{"compound": "(-111)-oriented monoclinic HfO2 with a bare surface", "system": "band of the Si-N stretch of N bonded to two C, Hf and Si (mixed with the symmetric Si-C stretch of CH3 bonded to Si; symmetric N-C stretch of CH3 bonded to N; one mode per cell) at the reacting site after the step SiMe2(NMe2)2 → SiMe2(NMe2)* + NMe2*, 1.3 nm² cell", "method": "GGA-PBEsol", "remark": "such values missed their lab check in r2SCAN+rVV10; the product may have lower forms", "vibrational frequency in the harmonic approximation [cm^-1]": 589}
{"compound": "CH3CH(CH2)CH3 adsorbed on Al/Cu-terminated θ-CuAl2(101)", "method": "optB88-vdW//rev-vdW-DF2", "remark": "the same calculation in rev-vdW-DF2 missed its lab check", "formation energy relative to CH4(g) and H2(g) [eV]": 1.95}
{"compound": "O vacancy near the interface of nitrided SiO2 on 4H-SiC(11-20)", "system": "0.6 Å into the amorphous SiO2 from interface 1, at a site bonded to 2 Si", "method": "r²SCAN", "remark": "one site in one model; the same calculation in HSE06 missed its lab check", "effective U for charge state +1 [eV]": -0.01, "effective U for charge state 0 [eV]": 4.38}
{"compound": "α-cristobalite SiO2(101) with a single-silanol density of 4.9 nm⁻²", "system": "band of the C-H stretch of CH2 bonded to C and N (the lower in wavenumber of 2 such; one mode per cell) at the reacting site after the step O-H* + SiMe3(NEt2) → O-SiMe2(NEt2)* + CH4, 1.6 nm² cell", "method": "GGA-PBEsol", "remark": "the product may have lower forms", "average length of the stretching bonds [Å]": 1.109}
{"compound": "wurtzite-structure ZnS with 4.17% of its cation sites occupied by Mg", "system": "stress-free, one quasi-random Zn46Mg2S48 cell", "method": "GGA-PBEsol", "remark": "not checked against measurements", "v_L along c at constant D [km s⁻¹]": 5.97}
{"compound": "β-phase Si3N4(0001) at coverages of 6.0 NH2 nm⁻² and 6.0 NH nm⁻²", "system": "reaction N-WF3(NH2)2* + NH3 → N-WF2(NH2)3* + HF (co-reactant's ligand exchange; following N-H* + WF6 → N-WF5* + HF and then N-WF5* + NH3 → N-WF4(NH2)* + HF and then N-WF4(NH2)* + NH3 → N-WF3(NH2)2* + HF; the grafted W is bonded to one N of the surface; one surface proton has also moved), 1.50 nm² cell", "method": "HSE06-D3(BJ)//r2SCAN+rVV10 with a ωB97M-V cluster correction", "remark": "r2SCAN+rVV10 missed its lab check on barriers; a higher saddle may lie on the way", "E(TS) − E(separated reactants) [eV]": 0.50, "reverse activation barrier from an intermediate [eV]": 0.63}
{"compound": "bare (100)-oriented ZrN surface", "system": "ordered monolayer of the carboxylic acid C7H6O2 (R-COOH → RCOO* + ½ H2, R = phenyl), 4.77 molecules per nm², 2 per cell", "method": "rev-vdW-DF2", "⟨N_bonds⟩ (molecule–surface) [per molecule]": 2, "avg. bond length, adsorbate O to substrate Zr [Å]": 2.19}
{"compound": "product complex of the gas-phase ligand exchange Ti(N(CH3)2)2Cl2 + SiH2Cl2 → Ti(N(CH3)2)Cl3 + SiH2ClN(CH3)2", "system": "singlet", "method": "ωB97X-D3(BJ)", "ΔS(298 K, 1 bar) relative to separated reactants [J/(mol K)]": -203.8, "sum of Hirshfeld charges on the atoms of the first reactant [e]": 0.10}
{"compound": "gaseous B(NMe2)", "system": "name: (dimethylamido)boron", "method": "binary-encounter-Bethe (BEB) theory on G0W0 levels//ωB97X-D3(BJ)", "remark": "this method missed its lab check", "maximum total electron-impact ionization cross section [Å²]": 10.1}
{"compound": "near-interface O vacancy in SiO2/GaN(1-100)", "system": "5.4 Å into the amorphous SiO2 from interface 1, at a site bonded to 2 Si, Fermi level at the VBM of GaN, against O2 molecules", "method": "HSE", "remark": "one site in one model; not checked against measurements", "defect formation energy in charge state +2 [eV]": 3.16, "defect formation energy in charge state +1 [eV]": 4.81, "defect formation energy in charge state 0 [eV]": 4.95}
{"compound": "plasma-free ALD of ZrSi2 on the Si-terminated (021) face of ZrSi2 (axes ordered c < a < b) with alternating ZrF4 and Si3H8 pulses, ZrF4 first", "system": "doses: 10 Pa for 2 s then 100 Pa for 10 s, with 5 s purges", "method": "a mean-field microkinetic model on optB88-vdW//rev-vdW-DF2 (worse than guessing on published processes)", "remark": "this model missed its lab check; some by-products' volatility is assumed; no growth of ZrSi2; that may be false, as this functional puts deposition too far uphill", "net growth per cycle (GPC) of Si at 100 °C [atoms/nm²]": 0.00, "net growth per cycle (GPC) of Zr at 100 °C [atoms/nm²]": 0.00, "net growth per cycle (GPC) of Si at 200 °C [atoms/nm²]": 0.00, "net growth per cycle (GPC) of Zr at 200 °C [atoms/nm²]": 0.00, "net growth per cycle (GPC) of Si at 300 °C [atoms/nm²]": 0.17, "net growth per cycle (GPC) of Zr at 300 °C [atoms/nm²]": 0.085}
{"compound": "amorphous In-Ga-O with In:Ga = 1:2", "system": "Ga atom (bonded to 5 O; 3.38 Å from the defect) at interstitial H (charge -1; as a hydroxyl; nearest metals Ga at 2.4 Å, Ga at 2.4 Å, Ga at 2.5 Å, Ga at 2.7 Å and In at 2.9 Å)", "method": "r²SCAN", "remark": "such values missed their lab check; a learned potential made the glass; metals trap two of the electrons, and in HSE06 such forms are almost never as stable as charge +1; includes a lasting rearrangement of the glass", "C_Q(⁷¹Ga) [MHz]": -19.2, "EFG asymmetry parameter η": 0.70}
{"compound": "cubic HfN", "space_group": "Fm-3m", "system": "Cl at a vacancy trap on the Hf sublattice", "method": "PBEsol on rescaled r2SCAN geometries", "remark": "not checked against measurements; the small cell strains the interstitial, raising its energy", "log₁₀(N_vac/N_host) for a trapped Cl fraction of 0.5 at T = 100 °C": -55.3, "log₁₀(N_vac/N_host) for a trapped Cl fraction of 0.5 at T = 400 °C": -30.9, "log₁₀(N_vac/N_host) for a trapped Cl fraction of 0.5 at T = 800 °C": -19.5}
{"compound": "gas-phase formation of Ta(CH3S)I4 and HI from TaI5 and CH3SH by protonolysis", "method": "PBE0-D3(BJ)//ωB97X-D3(BJ)", "remark": "the same calculation in ωB97M-V missed its lab check on transition metals' reaction enthalpies", "enthalpy of reaction at 298 K [kJ/mol]": 7.2}
{"compound": "cubic Ni", "space_group": "Fm-3m", "system": "suspended 0.59 nm diameter [100]-oriented nanowire, 9 atoms per repeat", "method": "GGA-PBEsol", "remark": "this method missed its lab check on elements' work functions", "WF [eV]": 4.38}
{"compound": "wurtzite Al0.86B0.14N(0001) sandwiched between short-circuited Ti(0001) electrodes", "system": "8 cation planes thick, ordered alloy with zigzag chains of the rarer cation, hcp Ti strained to fit the film, single domain, planes counted from the interface that the polarization points away from", "method": "r2SCAN+rVV10", "remark": "not checked against measurements; an electrode reconstructed; an interface reacted", "average Bader charge of the cations in cation plane 1 [e]": 1.94, "average Bader charge of the cations in cation plane 2 [e]": 2.36, "average Bader charge of the cations in cation plane 3 [e]": 2.36, "average Bader charge of the cations in cation plane 4 [e]": 2.36, "average Bader charge of the cations in cation plane 5 [e]": 2.36, "average Bader charge of the cations in cation plane 6 [e]": 2.36}